DFT results

GGA-PBEsol run on lead zirconate titanate 50/50 (Pb₂ZrTiO₆) [Amm2] finished: lattice constant a = 7.934 Å, lattice constant b = 5.771 Å, lattice constant c = 5.939 Å, density = 7.933 g/cm³, mean distance to the nearest neighbour = 2.013 Å, shortest distance from Pb to its first shell of neighbours = 2.381 Å
PET-OMAD-S (machine-learned potential) run on Pb₂SSe [R-3m] finished: volume = 27.1 Å³/atom
rSCAN run on Ga2AlSb3 [Imm2] finished: electron effective mass = 0.05 m_e
GGA-PBE run on Ca2NCl [R-3m], -3% uniaxial strain along [0001], other dimensions held finished: calculated band gap = 2.23 eV
SevenNet-l3i5 (machine-learned potential) run on beryllium dichloride (BeCl₂) [P3₁21] (remark: without LO-TO splitting) finished: highest zone-center phonon = 558 cm-1
GGA-PBE run on tungsten(IV) sulfide (WS₂), ultrathin sheet finished: ionization potential = 5.69 eV
GGA-PBEsol run on TaTiC [P3m1] finished: density = 10.14 g/cm³, mean distance to the nearest neighbour = 2.136 Å, lattice constant a = 3.054 Å, lattice constant c = 4.882 Å, mean distance from the Ta site to its 3 nearest neighbours = 2.167 Å
PBE+D4 run on wurtzite aluminum monophosphide finished: bulk modulus = 88 GPa [experimental value: AlP (F-43m): bulk modulus 95 GPa]
r²SCAN run on Cd₃Se₂Te [P3m1], (0001) in-plane biaxial strain of +1% finished: strain normal to the (0001) plane = -0.854 %
PBE+D3 run on AlGaAsSb [P3m1], [1-100] axis strained uniaxially by +3.6% (remark: without LO-TO splitting) finished: highest zone-center phonon = 351 cm-1
r²SCAN run on Al₂TiHf₃C₂ [P-3m1], (0001) in-plane biaxial strain of +1.5% finished: strain normal to the (0001) plane = -0.707 %
GGA-PBE run on WHfO₅ [Pm], [100] axis strained uniaxially by +2.25% finished: longest distance from Hf to its first shell of neighbours = 2.225 Å, mean transverse strain = -0.615 %